| Compound | Theory | Remark | Interface binding energy [meV Å⁻²] | Interlayer distance d [angstrom] | Interface dipole potential step [eV] |
|---|---|---|---|---|---|
| TeO₂/MoS₂ vdW heterojunction | r²SCAN+rVV10 | - | 16.5 | 3.12 | -0.0895 |
| PtSSe/ZrSSe vdW heterojunction | r²SCAN+rVV10 | - | 14.5 | 3.44 | -0.0912 |
| W₀.₅Mo₀.₅Se₂/SnS vdW heterojunction | r²SCAN+rVV10 | - | 19.2 | 3.40 | 0.0129 |
| PtSeS/MgAl₂Se₄ vdW heterojunction | r²SCAN+rVV10 | - | 12.9 | 3.38 | 0.169 |
| MoSe₂/PtSeS vdW heterojunction | r²SCAN+rVV10 | - | 16.4 | 3.38 | -0.162 |
| InOCl on GeS | r²SCAN+rVV10 | - | 11.1 | 3.29 | -0.0674 |
| W₀.₇₅Mo₀.₂₅Te₂/MoSTe vdW heterojunction | r²SCAN+rVV10 | - | 17.5 | 3.94 | 0.0342 |
| Mg(OH)₂/WTeS vdW heterojunction | r²SCAN+rVV10 | - | 15.1 | 2.36 | -0.209 |
| Bi₂Te₃/MoS₂ vdW heterojunction | r²SCAN+rVV10 | - | 15.4 | 3.49 | -0.0842 |
| MgPSe₃/SnS₂ vdW heterojunction | r²SCAN+rVV10 | - | 11.9 | 3.54 | -0.0397 |
| ZnPS3 on PtSeS | r²SCAN+rVV10 | - | 14.3 | 3.40 | -0.119 |
| MoSeTe on In2Se3-tet | r²SCAN+rVV10 | - | 14.3 | 3.75 | -0.0426 |
| Bi₂Te₂Se/MoTe₂ vdW heterojunction | r²SCAN+rVV10 | unreliable, as it has next to no gap | 15.4 | 3.75 | 0.0728 |
| WSTe/InSe vdW heterojunction | r²SCAN+rVV10 | - | 14.6 | 3.71 | -0.123 |
| BiClTe/BiOI vdW heterojunction | r²SCAN+rVV10 | - | 11.0 | 3.79 | 0.0865 |
| SnSe₂/InSe vdW heterojunction | r²SCAN+rVV10 | - | 11.9 | 3.52 | 0.0231 |
| InOBr/WSeTe vdW heterojunction | r²SCAN+rVV10 | - | 12.7 | 3.70 | 0.0628 |
| PtSe₂/MoSTe vdW heterojunction | r²SCAN+rVV10 | - | 16.7 | 3.70 | 0.241 |
| CH/SiH vdW heterojunction | r²SCAN+rVV10 | - | 8.59 | 2.01 | -0.0209 |
| HfSeS/ZrSe₂ vdW heterojunction | r²SCAN+rVV10 | - | 13.6 | 3.37 | -0.0309 |
| WSTe/BiTeCl vdW heterojunction | r²SCAN+rVV10 | unreliable, as it has next to no gap | 13.8 | 3.56 | -0.757 |
| GeBi₂Te₄/SnS vdW heterojunction | r²SCAN+rVV10 | - | 18.4 | 3.37 | 0.0763 |
| CdBr₂/antimonene vdW heterojunction | r²SCAN+rVV10 | - | 9.63 | 3.76 | -0.0403 |
| WSeS/MoTe₂ vdW heterojunction | r²SCAN+rVV10 | - | 17.3 | 3.64 | 0.0724 |
| ZrSeS on BiOI | r²SCAN+rVV10 | - | 12.2 | 3.52 | 0.0720 |
| HfSeS/MoSeS vdW heterojunction | r²SCAN+rVV10 | - | 15.4 | 3.33 | -0.0150 |
| LaOCl/MoTeS vdW heterojunction | r²SCAN+rVV10 | - | 13.2 | 3.32 | -0.102 |
| LaOI/WSe₂ vdW heterojunction | r²SCAN+rVV10 | - | 12.9 | 3.70 | -0.0642 |
| ZrNI/GeH vdW heterojunction | r²SCAN+rVV10 | - | 9.24 | 2.84 | -0.0490 |
| WTeSe/PtSTe vdW heterojunction | r²SCAN+rVV10 | - | 16.1 | 3.67 | 0.0726 |
| MoS₂/PtS₂ vdW heterojunction | r²SCAN+rVV10 | - | 16.1 | 3.39 | -0.0125 |
| PtSeTe on PtTe2 | r²SCAN+rVV10 | - | 14.3 | 3.78 | -0.0335 |